Simulation summary

[r2SCAN] tetragonal Zr2Pd2CuAuIn2 (P-4m2): width of hyperbolic range = 0.00 eV, mean interband ε2 from 800 to 2500 nm = 25
[r2SCAN] tetragonal VNi2Pt (I4/mmm): width of hyperbolic range = 0.00 eV, mean interband ε2 from 800 to 2500 nm = 49
[r2SCAN] tetragonal CaPd2GeSi (P4/nmm): width of hyperbolic range = 0.00 eV, mean interband ε2 from 800 to 2500 nm = 40
[r2SCAN] orthorhombic Ca6ZnIn5 (Cmmm): width of hyperbolic range = 0.00 eV, mean interband ε2 from 800 to 2500 nm = 13
[r2SCAN] monoclinic Mg2Au4Ga (C2/m): width of hyperbolic range = 0.00 eV, mean interband ε2 from 800 to 2500 nm = 40
[r2SCAN] Nb6WAl (Amm2): width of hyperbolic range = 0.00 eV, mean interband ε2 from 800 to 2500 nm = 64
[r2SCAN] Ag4F3 (Amm2): width of hyperbolic range = 1.13 eV, mean interband ε2 from 800 to 2500 nm = 2.9
[r2SCAN] Ca5AgGa4 (P4/mmm): width of hyperbolic range = 0.00 eV, mean interband ε2 from 800 to 2500 nm = 22
[r2SCAN] La3NiAu3 (Imm2): width of hyperbolic range = 0.00 eV, mean interband ε2 from 800 to 2500 nm = 41
[r2SCAN] monoclinic Y6AuSe5 (C2/m): width of hyperbolic range = 0.00 eV, mean interband ε2 from 800 to 2500 nm = 26
[r2SCAN] Sr3Ni2Ge3 (Cmcm): width of hyperbolic range = 0.00 eV, mean interband ε2 from 800 to 2500 nm = 21
[r2SCAN] monoclinic CuAu3GaAl (P2_1/m): width of hyperbolic range = 0.00 eV, mean interband ε2 from 800 to 2500 nm = 60
[r2SCAN] orthorhombic Sr2IrPtIn4 (Amm2): width of hyperbolic range = 0.00 eV, mean interband ε2 from 800 to 2500 nm = 29
[r2SCAN] tetragonal Pd6AlSe2 (I4mm): width of hyperbolic range = 0.00 eV, mean interband ε2 from 800 to 2500 nm = 43
[r2SCAN] orthorhombic Sr2NiIr2 (Immm): width of hyperbolic range = 0.56 eV, mean interband ε2 from 800 to 2500 nm = 15
[r2SCAN] Ca2IrPtN (P4/mmm): width of hyperbolic range = 0.00 eV, mean interband ε2 from 800 to 2500 nm = 37
[r2SCAN] Sc4Ag3Sn (P4/mmm): width of hyperbolic range = 0.00 eV, mean interband ε2 from 800 to 2500 nm = 23
[r2SCAN] hexagonal YAg3Zn2 (P6_3/mmc): width of hyperbolic range = 0.00 eV, mean interband ε2 from 800 to 2500 nm = 41
[r2SCAN] tetragonal Y2RhGa8 (P4/mmm): width of hyperbolic range = 0.00 eV, mean interband ε2 from 800 to 2500 nm = 39
[r2SCAN] orthorhombic ScZr2Ag (Pmma): width of hyperbolic range = 0.00 eV, mean interband ε2 from 800 to 2500 nm = 45
[r2SCAN] trigonal SrCa3Zn8 (P3m1): width of hyperbolic range = 0.00 eV, mean interband ε2 from 800 to 2500 nm = 40
[r2SCAN] orthorhombic Pd2GeSb (Pmc2_1): width of hyperbolic range = 0.00 eV, mean interband ε2 from 800 to 2500 nm = 34
[r2SCAN+rVV10] Y3SbTe2 (Immm): width of hyperbolic range = 0.00 eV, mean interband ε2 from 800 to 2500 nm = 3.4
[r2SCAN] Cu3Ge (I4/mmm): width of hyperbolic range = 0.00 eV, mean interband ε2 from 800 to 2500 nm = 41